Simulation summary

We ran DFT (LDA) on orthorhombic AgAuIn2Te4 [Fmm2, orthorhombic] and found that its direction-averaged hole mass m_h (harmonic mean) is 0.568 m_0.
When trigonal ordered KLaS0.5Se1.5 [P3m1, trigonal] is calculated with OFR2 (remark: doubtful), the direction-averaged hole mass m_h (harmonic mean) is 1.282 m_0.
When tetragonal Ag2CdO4 [I41/a, tetragonal] is calculated with HLE17 (remark: doubtful), the direction-averaged hole mass m_h (harmonic mean) is 6.586 m_0.
When Ti2Pt2GeSi [P-4m2] is calculated with DFT-PBEsol, the direction-averaged hole mass m_h (harmonic mean) is 0.699 m_0, the Voigt–Reuss–Hill shear modulus is 69.23 GPa, the Young's modulus (Voigt–Reuss–Hill average) is 183.4 GPa, the elastic stiffness c11 is 280.7 GPa and the elastic stiffness c12 is 98.77 GPa.
When orthorhombic In3Ga3As2P4 [Pmm2, orthorhombic] is calculated with DFT (r2SCAN), the direction-averaged hole mass m_h (harmonic mean) is 0.176 m_0.
When AgYSSe [R3m] is calculated with DFT (r2SCAN), the direction-averaged hole mass m_h (harmonic mean) is 0.358 m_0.
We ran DFT (r2SCAN) on tetragonal Ag3InAl2Se6 [I-4, tetragonal] and found that its direction-averaged hole mass m_h (harmonic mean) is 0.428 m_0.
When RbRhS2 [R-3m] is calculated with M11-L, the direction-averaged hole mass m_h (harmonic mean) is 1.289 m_0.